Computed values

formula  system  theory  remark  result
amorphous HfO2 with 6.7 OH/nm²  reaction O-H* + MoO2Cl2 → O-MoO2Cl* + HCl at a full inhibitor layer of trimethoxy(propyl)silane (bound by Si(nPr)(OMe)3 + H* → SiC5H13O2* + CH4O; 2.5 per nm²), in-plane cell area 1.19 nm²  optB88-vdW//r2SCAN+rVV10  not checked against measurements; from a constrained structure, not a true saddle; one patch of a glass that a learned potential made  transition-state energy referenced to the reactants at infinite separation 0.91 eV; Ea from the adsorbed state 1.43 eV; ETS(inhibited) − ETS(uninhibited), each at its best site 1.88 eV
clean W(110)  reaction [C2H3O2]* + AlMe2(OiPr) → Me* + [C2H3O2]AlMe(OiPr)* (AlMe2(OiPr) = isopropoxodimethylaluminium) at a full inhibitor layer of acetic acid (bound by AcOH → C2H3O2* + ½ H2; 7.4 per nm²), less one molecule per cell,, in-plane cell area 1.48 nm²  r2SCAN+rVV10  not checked against measurements  transition-state energy referenced to the reactants at infinite separation 1.63 eV; Ea from the adsorbed state 2.09 eV; adsorbed-product state energy with respect to the isolated reactants 0.86 eV
amorphous silicon oxycarbide with 9% C and no H (modelled as Si42C10O64)  reaction Si-O + NH3 → Si-NH2 + H-O of one molecule with one Si-O bond, at one 1.67 Å bond picked for a low transition state, with the attacked Si bonded to 4 O, and the leaving O to 2 Si at an angle of 158° to the bond  PBE0-D3(BJ) on r2SCAN+rVV10 geometries  barely checked against measurements; the glass is a bond-switching model; probably about 0.2 eV too low, to judge by coupled cluster on molecules  transition-state energy relative to the gas-phase molecule and pristine glass -0.47 eV
bare TiN(100)  reaction [C2H2N3]* + MoO2Cl2 → Cl* + [C2H2N3]MoO2Cl* at a full inhibitor layer of 1,2,4-triazole (bound by triazole → C2H2N3* + ½ H2; 5.6 per nm²), less one molecule per cell,, 1.78 nm² cell  optB88-vdW//r2SCAN+rVV10  not checked against measurements  transition-state energy referenced to the reactants at infinite separation -0.52 eV; Ea from the adsorbed state 1.11 eV
a-Si3N4 with 4.3 NH2/nm² and 4.3 NH/nm²  reaction N-[C2H6ClSi]* + MoCl5 → N-MoCl4* + [C2H6ClSi]Cl at a full inhibitor layer of dichlorodimethylsilane (bound by SiMe2Cl2 + H* → SiC2H6Cl* + HCl; 2.6 per nm²), in-plane cell area 1.16 nm²  r2SCAN+rVV10  not checked against measurements; from a constrained structure, not a true saddle; its edge-sharing tetrahedra may be unusually reactive; one patch of a glass that a learned potential made; the slab has a lower form  transition-state energy referenced to the reactants at infinite separation 3.02 eV
amorphous SiO2 with 4.1 OH/nm²  reaction O-[C4H12NSi]* + CoCp2 → O-Co(C5H5)* + [C4H12NSi]C5H5 (CoCp2 = bis(cyclopentadienyl)cobalt) at a full inhibitor layer of bis(dimethylamino)dimethylsilane (bound by SiMe2(NMe2)2 + H* → SiC4H12N* + C2H7N; 2.1 per nm²), less one molecule per cell,, in-plane cell area 1.45 nm²  HSE06-D3(BJ)//r2SCAN+rVV10  not checked against measurements; from a constrained structure, not a true saddle; one patch of a glass that a learned potential made; the reference layer relaxed to a lower form; the slab has a lower form  transition-state energy referenced to the reactants at infinite separation 2.82 eV; Ea from the adsorbed state 3.58 eV
clean Mo(110)  reaction MoO2Cl2 → MoO2Cl* + Cl* at a full inhibitor layer of methanethiol (bound by MeSH → CH3S* + ½ H2; 7.8 per nm²), in-plane cell area 1.54 nm²  rev-vdW-DF2//r2SCAN+rVV10  not checked against measurements; an inhibitor lifts off the surface, over an unknown barrier; an unconfirmed saddle; includes a rearrangement of the surface; the inhibitors move aside, over an unknown barrier  transition-state energy referenced to the reactants at infinite separation -0.08 eV
amorphous Al2O3 with 7.2 OH/nm²  reaction O-H* + AlMe2(OiPr) → O-AlMe(OiPr)* + CH4 (AlMe2(OiPr) = isopropoxodimethylaluminium) at a full inhibitor layer of aniline (bound by aniline + OH* → C6H6N* + H2O; 4.5 per nm²), in-plane cell area 1.11 nm²  ωB97M-V//r2SCAN+rVV10  not checked against measurements; one patch of a glass that a learned potential made; the slab has a lower form  transition-state energy referenced to the reactants at infinite separation 0.53 eV; Ea from the adsorbed state 1.14 eV; ETS(inhibited) − ETS(uninhibited), each at its best site 2.26 eV; E(separated products) − E(separated reactants) -1.53 eV